We ran r2SCAN-D4//ωB97X-D3(BJ) on gaseous Mo(CH3O)2Cl2 (remark: the singlet is spin-contaminated, so the true gap may be twice this) and found that its spin-state splitting (singlet minus triplet) is 41.2 kJ/mol.
We ran r2SCAN-D4//ωB97X-D3(BJ) on gaseous Mo(N(CH3)2)I3 (remark: the singlet is spin-contaminated, so the true gap may be twice this) and found that its spin-state splitting (singlet minus triplet) is 34.5 kJ/mol.
When gaseous CrO(OH)Cl2I is calculated with ωB97M-V//ωB97X-D3(BJ) (remark: the singlet is spin-contaminated, so the true gap may be twice this; hybrids probably favor this open-shell state too much), the spin-state splitting (singlet minus triplet) is 1.9 kJ/mol.
When gaseous Rh((CH3)3CNH)Cl2 is calculated with PBE0-D3(BJ)//ωB97X-D3(BJ) (remark: a ground state's spin is unsure), the spin-state splitting (singlet minus triplet) is -5.6 kJ/mol.
When gaseous Re(N(CH3)2)Cl4 is calculated with ωB97M-V//ωB97X-D3(BJ) (remark: the singlet is spin-contaminated, so the true gap may be twice this; strong spin-orbit coupling is left out), the spin-state splitting (singlet minus triplet) is 33.9 kJ/mol.
When gaseous RhClF2 is calculated with ωB97M-V//ωB97X-D3(BJ) (remark: the singlet is spin-contaminated, so the true gap may be twice this), the spin-state splitting (singlet minus triplet) is 35.9 kJ/mol.